* amorphous InGaZnO4, O atom (bonded to 2 In, 1 Ga and 1 Zn; 2.54 Å from the defect) at an O vacancy (charge +2; the missing O was bonded to 2 In, 1 Ga and 1 Zn; nearest metals Ga at 2.2 Å, Zn at 2.4 Å, In at 2.4 Å, In at 3.0 Å and Zn at 3.4 Å): r²SCAN (remark: such values missed their lab check; a learned potential made the glass) C_Q (e²qQ/h) of ¹⁷O 1.52 MHz, quadrupolar asymmetry parameter η_Q 0.31